Simulation summary

Compound; Symmetry; Case; Method; Remark; Activation energy for Ru-vacancy-mediated diffusion at equilibrium under Ru-rich conditions, referenced to the most stable site [eV]; Equilibrium activation energy Q for diffusion via Ru vacancies in the Al-rich limit, measured from its lowest-energy site [eV]
RuAl; Pm-3m; dissolved Rh, rich limits set by the pure elements or spontaneous vacancies, ignoring other compounds; DFT (r2SCAN); this method missed its lab check; 3.90; 2.48